Computed values

rev-vdW-DF2 predicts that SiH4 adsorbed on Si-terminated CoSi2(111) precovered with 2.7 Me-amd per nm² (1.49 nm² cell, Me-amd: N,N'-dimethylacetamidinate) (remark: the layer rearranges into a lower form than its reference; the layer has a lower arrangement that the search missed) has a longest intra-adsorbate Si-H bond length of 1.50 Å.
G0W0@ωB97X-D3(BJ)//ωB97X-D3(BJ) predicts that gaseous Mg(iPr-amd) (name: (N,N'-diisopropylacetamidinato)magnesium) (remark: not checked against measurements) has a binding energy of occupied level 25, counted from the highest, with levels of like energy grouped of 26.6 eV and a binding energy of occupied level 26, counted from the highest, with levels of like energy grouped of 28.7 eV.
PBEsol at r2SCAN's lattice gives a C self-interstitial in diamond (carbon) (charge +1, D2 but nearly D2d symmetry, local vibrational mode: the 2nd highest of 2) a mode frequency (harmonic) of 1514 cm-1.
LAK on r2SCAN geometries gives an O atom (bonded to 2 In and 2 Ga; 3.56 Å from the defect) at interstitial H (charge +1; as a hydroxyl; nearest metals Ga at 2.3 Å, Ga at 2.5 Å, Ga at 2.7 Å, In at 2.9 Å and In at 3.1 Å) in amorphous oxide of In and Ga in the atomic ratio 1:5 (remark: such values missed their lab check; a learned potential made the glass) a NQCC C_Q for ¹⁷O of 2.43 MHz.
PBE0-D3(BJ)/SMD//B3LYP-D4 with no outer waters and a literature proton hydration energy predicts that the loss of H⁺ from [Co(NO₃)(H₂O)₅]²⁺ to form [Co(NO₃)(OH)(H₂O)₄]⁺ in aqueous solution (ligand, in any protonation state: nitrate) (remark: the same calculation in ωB97M-V/SMD missed its lab check; the method's mean absolute error on like measurements is 4.1 log units; a closed shell was kept, though an open one is lower) has a pK_a at 25 °C of -1.2.
ωB97M-V/SMD//B3LYP-D4 gives the aqueous cleavage of the Ti-N bond of Ti(OOH)(OH)2-NHTi(OH)3 (a cluster model of titanium nitride in peroxide) by HCl (reactants plus 3 explicit H2O, preformed etchant complex conc. 1 M, incoming group attaches to the metal first) (remark: this method missed its lab check; rough, as its top isn't a saddle; the metal has fewer neighbors than in many solids, so may react far more easily than its film; the metal may hold too few waters; ωB97M-V's barriers on metals are below measured ones; forms with a further bridge, which can be much lower, were left out) a Gibbs energy of activation at 25 °C taken as the largest increase from the reactants or any preceding minimum of 60.9 kJ mol⁻¹ and a log10(k_Eyring/s⁻¹) per bond at 25 °C with 1 mol/L pre-associated etchant of 2.1.
ωB97X-D3(BJ) predicts that gaseous VCl3(OtBu)⁺ (singlet, cation of: (tert-butoxo)trichlorovanadium) has a net Hirshfeld charge on the V atom of 0.50 e, a Hirshfeld net atomic charge on each chlorine of 0.05 e and a Hirshfeld charge q(OtBu) of 0.34 e.
PBEsol ΔSCF on r2SCAN geometries gives Hf-site Y complexed with a Cu interstitial in baddeleyite-type hafnia (charge 0, atom: Cu with 5 O at 1.96 to 2.45 Å and 3 Hf at 2.49 to 2.77 Å, part of the defect) (remark: such values missed their lab check, which had only other elements) a Cu 2p XPS chemical shift vs. Cu on the Hf site (q = -3) of 2.70 eV.
rev-vdW-DF2 predicts that decomposition of adsorbed Hf(HCl)(NH)Cl to adsorbed Hf(NH)Cl and adsorbed HCl on Hf/N-terminated HfN(100) (remark: freeing the products takes more than this barrier; a reactant or product has no intact minimum; further bonds break past the saddle) has a Hf-Cl separation at the saddle point for the dissociating bond of 3.78 Å, a magnitude of the imaginary vibrational wavenumber at the saddle point, slab kept rigid of 29 cm-1, a net Bader charge of the adsorbate at the transition state of -0.62 e and a ZPE(TS) − ZPE(reactant state) of -0.01 eV.
RPBE//rev-vdW-DF2 gives the reaction Si₃H₈* → SiH₃SiH₂* + SiH₃* on Ni/Si-terminated NiSi(111) precovered with 1.3 iPr-amd per nm² (1.54 nm² cell, iPr-amd: N,N'-diisopropylacetamidinate) (remark: the layer rearranges into a higher form than its reference, and a lower one may exist) a transition-state energy relative to the separately adsorbed products of 2.34 eV and an energy of the activated complex relative to the reactant in the gas phase of 2.17 eV.
DD-PBE0 on r2SCAN geometries predicts that Ir interstitial in a-ZrO₂ (net charge 0, mean of per-cell minimum-energy sites) (remark: not checked against measurements; a learned potential made the glass) has a solution energy relative to an isolated Ir atom of -3.16 eV.
r2SCAN+rVV10 predicts that the Rh(111)/Pca2_1-Hf₀.₅Zr₀.₅O₂(111)/Rh(111) junction in short circuit (6 cation planes thick, ordered alloy, fcc Rh strained to fit the film, abrupt single-domain model, polarization counted from cubic fluorite, with 1/2 O removed and 1/2 F added for each outermost cation at its top interface, polarized away from the top interface) (remark: not checked against measurements) has a Pz(film center)/Pz(bulk) of 111 %.
transition-state theory on HSE06-D3(BJ)//r2SCAN+rVV10 predicts that the reaction O-Cu(hfac)* + H2 → O-CuH* + Hhfac (co-reactant's ligand exchange; following O-H* + Cu(hfac)2 → O-Cu(hfac)* + Hhfac; the grafted Cu is bonded to one O of the surface) on α-cristobalite SiO₂(101) surface with a single-silanol density of 4.9 nm⁻² (lateral cell area of 1.63 nm²) (remark: r2SCAN+rVV10 missed its lab check on barriers; the products lie above the transition state) has a decadic logarithm of the rate per available site in 1/s, from the gas phase over the barrier, at 1 Torr and 100 °C of -8.9, a decadic logarithm of the rate per available site in 1/s, from the gas phase over the barrier, at 1 Torr and 200 °C of -6.2, a decadic logarithm of the rate per available site in 1/s, from the gas phase over the barrier, at 1 Torr and 300 °C of -4.5, a decadic logarithm of the rate per available site in 1/s, from the gas phase over the barrier, at 1 Torr and 400 °C of -3.2, a log10 k (s⁻¹) for barrier crossing from the adsorbed state, 100 °C of -3.5 and a log10 k (s⁻¹) for barrier crossing from the adsorbed state, 200 °C of -0.4.
LAK on r2SCAN geometries gives a Zn atom (bonded to 4 O; 3.55 Å from the defect) at an O vacancy holding one H (charge +1; as H on metal; the missing O was bonded to 2 In and 2 Zn; nearest metals Zn at 2.2 Å, Zn at 2.3 Å, In at 2.3 Å, In at 2.6 Å and In at 3.0 Å) in amorphous oxide of In and Zn in the atomic ratio 2:1 (remark: such values missed their lab check; a learned potential made the glass) a zinc-67 quadrupolar coupling C_Q of 8.2 MHz.
ωB97M-V/C-PCM//B3LYP-D4 gives Ge–Ge scission by F⁻ in aqueous media (germanium modeled as the GeH₂(GeH₃)–GeH₃ cluster) (6 more waters included explicitly, 1 mol dm⁻³ etchant, proceeds directly with no adduct) (remark: this method missed its lab check; no saddle was found, so a constrained structure stands in for it; in ωB97M-V/SMD it lies below a neighboring minimum, so is no barrier from that side) a G_rel of the first TS (Ge-F forming, Ge-Ge breaking) at 25 °C, referenced to the free reactants of 133.7 kJ mol⁻¹.
PBEsol gives zirconium atoms randomly occupying scandium lattice sites in cubic scandium trialuminide [No. 221] (concentration 12% on the scandium sublattice, 2.9 per 100 sites overall) a typical Zr–Zr NN distance of 5.13 Å, a typical distance d(Zr–Sc) to the closest Sc atom of 4.06 Å, a typical distance d(Zr–Al) to the closest Al atom of 2.88 Å, a typical Sc–Sc NN distance of 4.07 Å, a typical distance d(Sc–Al) to the closest Al atom of 2.87 Å and a typical Al–Al NN distance of 2.87 Å.
rev-vdW-DF2 gives subsurface O_i in MoSi₂(112) (tetragonal, Si termination) (weakest-bound of 8 O_ads per cell (9.7 nm⁻²) taken to its lowest-energy O_sub site ≤ 2.15 Å deep, the rest remaining O_ads) (remark: the layer reconstructs the surface, and other reconstructions may be lower; a whole plane shifted sideways, so it may depend on the slab's size; metastable, as a structure with a displaced host atom lies over 1 eV lower) a maximum displacement of a substrate atom due to all O atoms in the supercell of 1.71 Å and a lattice distortion energy of the host per cell, induced by all O atoms together of 5.46 eV.
HISS predicts that interstitial H in amorphous In-Si-Zn-O with an In:Si:Zn atomic ratio of 3:1:2 (EF at the CBM, referenced to ½H₂) (remark: a learned potential made the glass; not checked against measurements) has a std. dev. over samples of E_f at the most stable site, charge +1 of 0.12 eV and an inter-sample SD of ΔEf at the energetically preferred site in the -1 charge state (only the hydride included in the -1 state) of 0.26 eV.
RPBE//rev-vdW-DF2 predicts that the surface reaction AlH(CH₃)₂(ads) → Al(CH₃)₂(ads) + H(ads) on Al/Ir-terminated IrAl(110) initially covered with 9.8 F adatoms per nm² (lateral cell area: 1.02 nm²) (remark: the surface itself rearranges; an adsorbed state may be short-lived; the layer has a lower arrangement that the search missed; the saddle has no imaginary mode on a rigid slab; the layer rearranges into a higher form than its reference, and a lower one may exist; the search may have missed a lower arrangement of the layer; may include a further rebuilding of the surface) has a transition-state energy relative to the separately adsorbed products of 0.70 eV.
r2SCAN-D4/SMD//B3LYP-D4 gives OH⁻ attack on an In(OH)₂(H₂O)-PH₂ cluster representing InP with In–P bond rupture in aqueous medium (+6 explicit H2O, [etchant] = 1 mol/L, alternative to the lowest-barrier path, hydrolytic) (remark: this method missed its lab check; the metal has fewer neighbors than in many solids, so may react far more easily than its film; the metal may hold too few waters; ωB97M-V's barriers on metals are below measured ones) a Gibbs energy of activation at 25 °C taken as the largest increase from the reactants or any preceding minimum of 97.5 kJ mol⁻¹.
r2SCAN+rVV10 predicts that a (110) superlattice of perovskite CaTiO3 and CaHfO3 (1 and 1 cation planes in turn, stress-free, space group P21/c) (remark: not checked against measurements) has an effective coordination number (ECN) of hafnium of 6, a largest deviation of Hf from its ideal lattice site of 0.03 Å, a mean distance between titanium and its coordinating neighbours of 1.938 Å, a d_min of Ti bonds of 1.822 Å, an effective coordination number (ECN) of titanium of 5.2 and a largest deviation of Ti from its ideal lattice site of 0.13 Å.
r2SCAN predicts that an O interstitial in diamond-cubic germanium (at the global minimum of its migration energy profile) (remark: this method missed its lab check) has a relaxation volume in charge state 0 of 13.8 Å3.
PBEsol predicts that NaCl-type MgO supercell (16 f.u.) with 1 B substituting for Mg and 1 N substituting for O (lowest-energy configuration in the search, zero-stress geometry, symmetry Cm) (remark: not checked against measurements) has a lowest optical phonon frequency ω(Γ) for the 32-atom cell with no LO-TO correction of 198 cm-1 and a maximum optical phonon frequency at Γ (32-atom cell, LO–TO splitting neglected) of 1206 cm-1.
r2SCAN gives vacancy-assisted Ti migration in hexagonal niobium diboride [No. 191] (substituting for Nb, as a complex with a vacant Nb site) a Bader charge on Ti at the saddle point of 1.43 e, a Ti magnetic moment at the saddle point of 0 μ_B, a relaxation volume at the saddle point of 0.4 Å3, a minimum Ti-B distance at the transition state of 2.34 Å and a minimum Ti-Nb distance at the transition state of 2.63 Å.